{"formula": "MgZn3Se4", "sg": "P-43m", "case": "Si on Se's site, an ordered alloy", "xc": "hybrid DFT (HSE06)", "remark": "the host's gap may be too narrow", "transition level (4+/2+) above E_v [eV]": 0.60, "transition level (4+/2+) below E_c [eV]": 2.04, "transition level (2+/0) above E_v [eV]": 0.86, "transition level (2+/0) below E_c [eV]": 1.78, "acceptor level (0/-) above E_v [eV]": 1.48, "acceptor level (0/-) below E_c [eV]": 1.16}
{"formula": "monoclinic hafnium oxide", "sg": "P21/c", "case": "Zr at the Hf position next to Zr at the Hf position (ZrHf–ZrHf), net spin 0 μB at charge 0 and 1 μB at charge -1", "xc": "HISS", "remark": "this method missed its lab check", "acceptor level (0/-) above E_v [eV]": 6.25, "acceptor level (0/-) below E_c [eV]": 0.33}
{"formula": "rhombohedral perovskite lanthanum aluminate", "case": "N at the O position (NO), net spin 1 μB at charge +4 and 0 μB at charge +3", "xc": "DD-r2SCAN", "remark": "it has rearranged away from the named sites", "transition level (4+/3+) above E_v [eV]": 0.91, "transition level (4+/3+) below E_c [eV]": 5.34}
{"formula": "β-silicon nitride", "case": "Ti at the Si position next to Mg at the Si position (TiSi–MgSi), net spin 1 μB at charge +1 and 0 μB at charge 0", "xc": "DFT (r2SCAN)", "remark": "the spin is unsure; one charge would lose its carrier to a band; depends on the cell's size; this method missed its lab check", "donor level (+/0) above E_v [eV]": -0.11, "donor level (+/0) below E_c [eV]": 5.10}
{"formula": "diamond cubic Si", "sg": "Fd-3m", "case": "interstitial C, net spin 0 μB at charge 0 and 1 μB at charge -1", "lab value": "Si (Fd-3m): defect level above the valence band = 1 eV (for C, acceptor (0/-), interstitial), defect level below the conduction band = 0.1 eV (for C, acceptor, interstitial carbon (split-interstitial))", "xc": "hybrid DFT (HSE06)", "acceptor level (0/-) above E_v [eV]": 1.02, "acceptor level (0/-) below E_c [eV]": 0.12}
{"formula": "4H-silicon carbide", "case": "H interstitial defect next to O at the C position (H_i–O_C), on the quasi-cubic site of C, net spin 0 μB at charge +1 and 1 μB at charge 0, in a metastable form at charge +1", "xc": "DD-r2SCAN", "donor level (+/0) above E_v [eV]": 3.00, "donor level (+/0) below E_c [eV]": 0.51}
{"formula": "PZT 50/50", "sg": "R3m", "case": "Fe at the Pb position (FePb), on the 3a site with 9 O neighbours at a mean 2.77 Å", "xc": "DD-RSH-CAM", "remark": "a lower state may be missing; less sure for a partly filled d or f shell; a charge may not be stable; this method missed its lab check", "acceptor level (0/-) above E_v [eV]": 3.27, "acceptor level (0/-) below E_c [eV]": 1.15}
{"formula": "GaAl3P4", "sg": "P-43m", "case": "Fe at the Al position (FeAl), an ordered alloy", "xc": "hybrid DFT (HSE06)", "remark": "less sure for a partly filled d or f shell; this method missed its lab check", "acceptor level (0/-) above E_v [eV]": 1.02, "acceptor level (0/-) below E_c [eV]": 1.29}